DFT results

Q: What does BEEF-vdW give for CaLaIn4 (No. 44)?
A: The volume is 29.1 Å³/atom.

Q: What does HSE06 give for TiPtAuLi (No. 119)?
A: The density of states within about 0.2 eV of the Fermi level is 0.500 states/eV per atom and the mean Fermi velocity is 6.767 10⁵ m/s.

Q: What does r2SCAN+SOC give for YPt2Ag3 (No. 44)?
A: The volume is 18.5 Å³/atom.

Q: What does r2SCAN give for LaSi5 (No. 71)?
A: The volume is 18.7 Å³/atom.

Q: What does AM05+SOC give for Mg4AuTl (No. 97) (remark: doubtful: it includes the strain energy of another functional's geometry)?
A: The energy of formation is -0.16 eV/atom.

Q: What does PBEsol give for KNaCdSn (F-43m)?
A: The Poisson's ratio (Hill average) is 0.277, the longitudinal speed of sound in a polycrystal is 3.035 km/s, the transverse speed of sound in a polycrystal is 1.686 km/s and the elastic Debye temperature is 187.5 K.

Q: What does PET-OMAD-S (machine-learned potential) give for Cs2PdSe2 (No. 71)?
A: The volume is 31.1 Å³/atom.

Task: estimate the HSE06 result for Hg4OTe3 (No. 156).
Answer: energy of formation -0.10 eV/atom

Task: estimate the SevenNet-l3i5 (machine-learned potential) result for KSr2O6I (R-3).
Answer: shear modulus (Hill average) 21.69 GPa, Young's modulus (Hill average) 56.64 GPa, elastic constant C11 104.1 GPa, elastic constant C12 37.72 GPa, elastic constant C13 15.71 GPa and elastic constant C33 93.94 GPa

Q: What does r2SCAN+rVV10 give for CuNiCo4 (No. 216)?
A: The calculated band gap is 0.00 eV.

Task: estimate the HSE06 result for Mg2NiN2 (No. 69).
Answer: net moment 0.00 μB/atom

Q: What does r2SCAN give for LiYPtSi (No. 216)?
A: The calculated smallest direct gap is 1.546 eV.

Q: What does HSE06 give for PtAl (No. 62)?
A: The volume is 15.1 Å³/atom.

Task: estimate the LDA result for BeCd3Se2Te2 (No. 5) (remark: doubtful: it includes the strain energy of another functional's geometry).
Answer: energy of mixing from Be2SeTe and Cd2SeTe in the I-42d structure 14.64 meV/atom

Q: What does GFN1-xTB (tight binding) give for Ru2O3 (Immm)?
A: The shear modulus (Hill average) is 30.15 GPa, the Young's modulus (Hill average) is 83.35 GPa, the Poisson's ratio (Hill average) is 0.382, the longitudinal speed of sound in a polycrystal is 4.773 km/s, the transverse speed of sound in a polycrystal is 2.083 km/s and the elastic Debye temperature is 306.3 K.

Q: What does SevenNet-l3i5 (machine-learned potential) give for ZnSiN2 (zinc silicon nitride) (No. 122)?
A: The lowest optical phonon at the zone centre (negative if imaginary) is 181.4 cm⁻¹.

Q: What does HSE06+D3(BJ) give for Sn3GeS2Se6 (P3m1)?
A: The energy of formation is -0.40 eV/atom.

Q: What does PBEsol give for KLiMgTe2 (Cm)?
A: The static permittivity is 8.1.

Q: What does PBEsol give for Zr2Ti2PdPt3Si4 (No. 42)?
A: The bulk modulus is 168 GPa.

Q: What does HSE06 give for NiNbVO6 (No. 1)?
A: The energy of formation is -2.29 eV/atom.

Task: estimate the OFR2 result for SrCu2Si (P63/mmc) (on the lattice of CaCu2Si).
Answer: density of states within about 0.2 eV of the Fermi level 0.325 states/eV per atom

Task: estimate the r2SCAN result for IrPtAl4 (No. 12).
Answer: density 9.574 g/cm³, mean distance to the nearest neighbour 2.624 Å, lattice constant a 8.477 Å, lattice constant b 3.697 Å, lattice constant c 5.840 Å and β of the conventional cell 110.2 °

Q: What does PBEsol give for Sn3Pb3S2Se4 (No. 5) (biaxially strained by -1% in the (010) plane)?
A: The calculated band gap is 0.00 eV.

Q: What does HSE06 give for Ag2SnS2Se (No. 36)?
A: The calculated smallest direct gap is 1.065 eV.

Q: What does r2SCAN give for Ta2NbSi (No. 40)?
A: The volume is 16.6 Å³/atom.

Task: estimate the WC result for LaPtIrP2 (No. 119).
Answer: density of states within about 0.2 eV of the Fermi level 0.666 states/eV per atom

Task: estimate the r2SCAN result for BaAu2SnS2Se2 (No. 5) (remark: without LO-TO splitting).
Answer: top optical phonon 325 cm-1

Task: estimate the r2SCAN result for Al3As2Sb (No. 44) (remark: doubtful).
Answer: hole mass (harmonic mean over directions) 0.255 m_e

Q: What does HSE06+D3 give for TaTe2H (No. 160)?
A: The calculated smallest direct gap is 2.295 eV.

Q: What does r2SCAN give for AlB2-type ScZn2 (biaxially strained by -2% in the (0001) plane)?
A: The lowest optical phonon at the zone centre (negative if imaginary) is 119.0 cm⁻¹.

Q: What does optB86b-vdW give for VWCu2 (Cmmm) (on the lattice of VWIr2)?
A: The density of states within about 0.2 eV of the Fermi level is 1.123 states/eV per atom and the mean Fermi velocity is 2.720 10⁵ m/s.

Q: What does PET-OMat-S (machine-learned potential) give for Y4ZnAl3 (No. 123)?
A: The lowest optical phonon at the zone centre (negative if imaginary) is 58.10 cm⁻¹.